Calculated properties

Crystal  Space group  Case  Method  Remark  Electron band mass [m_e]  experiment
In2SiO5  Pnma, no. 62  -  DFT-PBEsol  -  0.30  -
LiNbO3-type MgTiO3  R3c, no. 161  +1.5% uniaxial strain along [1-100]  r2SCAN+rVV10  doubtful  1.85  -
C16H11BrO  P21/c  at 3 GPa  rev-vdW-DF2  doubtful  5.40  -
C30H36Br2N2O4  P-1  at 1 GPa  optB88-vdW  -  3.19  -
BaZrTi2O7  C2, no. 5  -  SCAN+rVV10  -  2.18  -
TiZr2S5Se  Cm, no. 8  -  r2SCAN+rVV10  doubtful  0.67  -
HfSn2SiO8  Pmm2, no. 25  -  DFT-r2SCAN  -  0.32  -
C16F8I2  P21/c, no. 14  at 4 GPa  HSE06+D3(BJ)  -  1.98  -
C10H8Cl2F2N2Pt  P-1, no. 2  at 0.5 GPa  HSE06+D3(BJ)  -  2.27  -
CsTlCu2Br4  I222, no. 23  on the lattice of CsTlCu2Cl4  DFT-PBEsol  doubtful  2.98  -
δ-GaSe  -  +4.5% shear strain between [1-100] and [11-20]  rev-vdW-DF2  -  0.10  unstrained GaSe (phase not stated): electron mass 0.5 m_e (in the basal plane, indirect-gap conduction band minimum)
Na2BaSrB2O6  Cm, no. 8  -2% biaxial strain in the (100) plane  DFT-r2SCAN  -  0.56  -